DFT results

GW (G₀W₀@PBEsol) run on GaBAs2 in P-4m2 finished: calculated direct gap Eg,dir = 1.207 eV
PBEsol run on GaInAsBi in Pmm2, orthorhombic finished: G_Hill = 20.99 GPa, isotropic Young's modulus in the Voigt–Reuss–Hill (VRH) scheme = 54.85 GPa
GLLB-SC run on alpha-Sb2O3 finished: harmonic mean of the directional hole effective masses = 1.734 m0
PET-OMat-S (machine-learned potential) run on L12 Ni3Ge (remark: without LO-TO splitting) finished: highest-frequency Γ mode without LO–TO splitting = 287 cm-1